Calculated properties

| compound | space group | system | theory | remark | result |
|---|---|---|---|---|---|
| bare Al(111) | - | ordered monolayer of the carboxylic acid C5H10O2 (R-COOH → RCOO* + ½ H2, R = butyl) | optB88-vdW on rev-vdW-DF2 geometries | not checked against measurements; a thicker slab binds a little more weakly; a small difference, which magnifies errors | reaction energy ΔE_r per molecule inserted into the monolayer (from 3.63 to 4.15 molecules/nm², negative if downhill) -1.9 eV; reaction energy ΔE_r per molecule inserted into the monolayer (from 4.15 to 4.84 molecules/nm², negative if downhill) -2.3 eV |
| hydroxyl-terminated monoclinic HfO2(-111) with 2.3 terminal and 2.3 bridged OH per nm² | - | band of the bend of OH bonded to two Hf (the 4th highest in wavenumber of 5 such; one mode per cell) at the reacting site before the step O-H* + RuCp2 → O-Ru(C5H5)* + CpH, simulation cell of 1.3 nm² | rev-vdW-DF2 | such values missed their lab check in r2SCAN+rVV10 | harmonic frequency 709 cm-1 |
| α-cristobalite SiO2(101) with 4.9 single silanols per nm² | - | band of the antisymmetric Si-C stretch of CH3 bonded to Si (mixed with the rock of CH3 bonded to Si; skeletal bend at Si bonded to two C and two O; one mode per cell) at the reacting site after the step O-H* + SiMe3(OMe) → O-SiMe2(OMe)* + CH4, 1.6 nm² cell | r²SCAN+rVV10 | not checked against measurements; the product may have lower forms | integrated IR absorption intensity per cell, polarised along the surface normal 6.9 km/mol |
| Mn substituting for Al at the Σ7 (321)[-111] symmetric tilt grain boundary in CsCl-type NiAl | - | one segregated atom for every 0.92 nm² of boundary | DFT-r2SCAN | not checked against measurements | change in Griffith work of interfacial separation per solute atom (Rice-Wang, negative if embrittling), solute kept at the site where cleavage finds it 0.26 eV; Δ(2γ_int), solute left at its as-cleaved site 0.05 J/m²; free-surface segregation energy ΔE_seg^FS in NiAl, relative to the solute on a substitutional bulk site, with the solute where cleavage leaves it (negative = segregation favored) 0.04 eV |
| (10-14) FeCl2 | - | reaction Fe* + Cl* + Hhfac(g) → Fe(hfac)* + HCl(g) at a top Fe atom (originally bonded to 5 Cl), cell area 1.50 nm² | rev-vdW-DF2//r²SCAN+rVV10 | not checked against measurements; its electronic state is in doubt | ligand uptake energy (negative = exothermic) 0.39 eV |
| bare W(110) | - | band of the W-O stretch of O bonded to Mo and W (mixed with the Mo-O stretch of O bonded to Mo and W; one mode per cell) at the reacting site after the step MoO2Cl2 → MoOCl2* + O*, 1.1 nm² cell | r²SCAN+rVV10 | such values missed their lab check in r2SCAN+rVV10; the product may have lower forms | harmonic frequency 447 cm-1 |
| Ta4N3 | No. 139 | N-site Rh (Rh(N)), vacancy-ordered rock-salt structure, lowest-energy inequivalent site | DFT-r2SCAN | - | Rh Bader charge -1.65 e; Rh site moment, m(Rh) 0 μ_B; relaxation volume 14.9 Å^3; nearest Rh–Ta separation 2.38 Å |
| abstraction Al(CH3)2Cl(g) + F(g) → Al(CH2)(CH3)Cl(g) + HF(g) | - | - | ωB97X-D3(BJ) | - | Hirshfeld charge of Al in the first product 0.55 e; length of the newly formed F–H bond in the second product 0.93 Å; Mayer bond index for the F-H bond formed in the second product 0.97; Hirshfeld charge at the F center of the second product -0.22 e |
| GaAs(001)-c(4×4)α, otherwise clean | - | reaction AsH2C(CH3)3(g) + CH3* → AsHC(CH3)3* + CH4(g) (exchange with a surface group; the molecule's H atom bonds to the surface group's C atom, and the rest of the molecule stays on the surface) at a surface Ga atom, H on a neighbouring As, middle dimer of its block, 1.28 nm² cell | HSE06-D3(BJ)//r²SCAN+rVV10 | not checked against measurements | activation barrier from the adsorbed state 1.61 eV; ΔE_TS with reactants at infinite separation as reference 0.44 eV; reverse activation barrier measured from the adsorbed final state 0.93 eV |
| Co | No. 194 | shear plane (0001), shear direction [1-100], remaining stresses zero | DFT-PBEsol | - | ε_⊥ (normal to the slip plane) at shear strain γ = 14% 0.6 % |
| surface step MoCl5* + SiI3* → MoCl4* + SiClI3* at MoSi2(110) in its tetragonal phase with mixed Mo/Si termination | - | - | rev-vdW-DF2 | this method puts whole depositions too far uphill | ΔE_r (each adsorbed species calculated separately) -0.01 eV |
| Mo3Si | No. 223 | C interstitial (C(i)), ground-state configuration, C adjacent to 1 Si and 1 Mo | DFT-r2SCAN | - | C LVM energy (lowest of 3 modes, fixed host) 32 meV; energy quantum of the second-highest of the three localised carbon vibrations with the host held fixed 49 meV; ħω_max of the three C modes (fixed host) 127 meV |
| AlN with dual cation substitution by Ca (8.33%) and Hf (8.33%) in the layered-hexagonal (h-BN-type) phase, layers held planar | - | epitaxial constraint: wurtzite-phase (0001), biaxial strain +2%, single quasirandom configuration, Al40Ca4Hf4N48 | DFT (LDA) | not checked against measurements | energy above the wurtzite film 195.9 meV per formula unit |
| bare (110)-oriented copper surface | - | ordered monolayer of the amine C8H19N (R-NH2 → RNH2*, R = octyl), coverage 3.72 molecules nm⁻², 1 per surface cell | rev-vdW-DF2 | this kind of calculation missed its lab check; such tilts were far too large | tail tilt angle θ from the surface normal 49 degrees |
| Ag | No. 225 | Cd diffusion via vacancies, replacing silver, with a silver-site vacancy as its partner | DFT-r2SCAN | not checked against measurements | barrier to long-range 3D migration 0.62 eV; E_saddle,max (solute hops) − E_min (solute–vacancy pair) 0.46 eV; binding energy of the solute–vacancy pair (positive values mean binding) 0.05 eV |
| clean AlN(10-10) | - | surface N atom (bonded to 3 Al, and to Pt of the adsorbate; 0.1 Å above the adsorbate-free surface's top heavy atom; one of 2 alike) beside adsorbed Pt(MeCp)Me3 (with a ligand detached from its metal), coverage = 1.08/nm2 | r²SCAN on r²SCAN+rVV10 geometries | partly dissociated, with a bond stretched by over 18% | Bader atomic charge q(N) in the electronic ground state -2.18 e; QTAIM charge of N in the presence of the core hole, including the hole's charge -1.67 e; highest minus lowest initial-state N 1s core-level shift (CLS) among like atoms 0.08 eV |
| β-Ga2O3 | No. 12 | Zn-Zn pair (Zn(Ga)–Zn(Ga)), lowest-energy configuration for each charge state | DD-r²SCAN | not checked against measurements | relaxation volume for q = -1, E_F at the VBM 6.6 Å^3; relaxation volume in charge state -1 with the Fermi level at the conduction band minimum -0.6 Å^3 |
| cleavage of CH2OH* into HCHO* and H* on the Al/Cu-terminated (101) surface of θ-phase CuAl2 | - | - | harmonic transition-state theory on optB88-vdW//rev-vdW-DF2 | the same calculation in rev-vdW-DF2 missed its lab check on barriers | log10(k_f/s⁻¹) at 200 °C 8.0; log10(k_f/s⁻¹) at 300 °C 8.8; log10(k_f/s⁻¹) at 400 °C 9.4; log10 of the reverse rate constant in s⁻¹ at 300 °C, per site at unit coverages 3.2 |
| Ga-N bond breaking by HF(aq) in GaN modeled as a GaCl2(H2O)-NHGa(OH)2(H2O) cluster | - | microsolvated by 3 extra waters, 1 mol/L etchant, metal binds the entering ligand first | PBE0-D3(BJ)/SMD//B3LYP-D4 | this method missed its lab check; the metal has fewer neighbors than in many solids, so may react far more easily than its film; the metal may hold too few waters; ωB97M-V's barriers on metals are below measured ones; forms with a further bridge, which can be much lower, were left out | maximum Gibbs energy rise from the reactants or any minimum to a later transition state at 25 °C 64.2 kJ mol⁻¹; log10(k_Eyring/s⁻¹) per bond at 25 °C with 1 mol/L etchant 1.5 |
| Mn replacing Al at the coincidence-site interface joining the (110) face of NiAl to the N-terminated (000-1) face of wurtzite AlN | - | Γ = 1/0.93 atoms/nm², 8:11 interface supercell, twisted by 12.4°, AlN lattice strained 3.7% and -2.7% | RPBE | the same calculation in r2SCAN missed its lab check; an idealized interface, with no sites tried inside the AlN; the conductor would break within itself first; includes a transfer of charge that parted faces wouldn't have | Rice-Wang strengthening energy per solute atom (positive = strengthening, negative = embrittling), solute remaining on the AlN surface -0.70 eV |
| adsorbate-free cubic-phase TaN(100) with structural distortion | - | C atom (bonded to 3 H and Ga, and to Ta of the surface; one of 2 alike) of intact adsorbed GaMe3, coverage = 0.65/nm2 | RPBE ΔSCF on r²SCAN+rVV10 geometries | its lab check passed, but had no case like this; the thin slab distorts; the surface is metastable, as it has a lower form; the slab is probably too thin, so it may be 0.4 eV off | C 1s core-level binding energy relative to E_F (calibrated against one experimental peak) 284.77 eV |
| OH⁻-mediated Si–Ge bond scission in the SiGe model cluster SiF3-Ge(GeH3)3 in water | - | 3 added explicit waters, c(etchant) = 1 mol/L, along the associative path | LC-ωPBE-D3(BJ)/SMD//B3LYP-D4 | this method missed its lab check; no saddle was found, so a constrained structure stands in for it | relative Gibbs energy of TS1 (Si-O bond forming and H transfer, 25 °C, separated reactants taken as zero) 40.8 kJ mol⁻¹ |
| gas-phase dissociative ionization e⁻ + Cr(CO)5(SMe2) → Cr(CO)4(SMe2) + CO⁺ + 2 e⁻ | - | - | ωB97M-V//ωB97X-D3(BJ) | not checked against measurements | thermochemical threshold at 0 K 15.67 eV |
| reaction Ni(CH3CH(CH3)NCHCHNC(CH3)CH3)(iPr-dad)* → Ni(iPr-dad)* + CH3CH(CH3)NCHCHNC(CH3)CH3* on Ni(111) | - | iPr-dad: 1,4-diisopropyl-1,4-diazabutadiene | harmonic transition-state theory on RPBE//rev-vdW-DF2 | the saddle has no imaginary mode on a rigid slab; close to its periodic image, so may depend on the cell's size | log10 of the reverse rate constant in s⁻¹ at 300 °C, per site at unit coverages -3.0 |